According to rev-vdW-DF2, Al(CH3CH(CH2)CH3)2(Me-amd) adsorbed on Al-terminated RuAl(100) (Me-amd: N,N'-dimethylacetamidinate) has a Al-N bond length within the adsorbate of 2.25 Å and a longest C-N bond length within the adsorbate of 1.48 Å. According to rev-vdW-DF2, Al(N(CH3)2)(acac) adsorbed on Al/Sc-terminated Al3Sc(111) (acac: acetylacetonate) has a Al-N bond length within the adsorbate of 1.88 Å and a C-N bond length within the adsorbate of 1.48 Å. According to rev-vdW-DF2, AlH2(N(CH3)3) adsorbed on Pt(111) (remark: a pose with a barely broken bond is lower; some starts fell apart, so it may be short-lived) has a Al-N bond length within the adsorbate of 1.92 Å, a C-N bond length within the adsorbate of 1.50 Å, a Al-C bond length within the adsorbate of 2.50 Å and a Al-H bond length within the adsorbate of 1.57 Å.